Computed values

We ran r²SCAN on H diffusion along the Σ5 (001) twist grain boundary in fcc Rh (remark: this method missed its lab check) and found that its energy change on segregation from the lowest-energy site in bulk Rh (negative if energetically favourable) is -0.29 eV.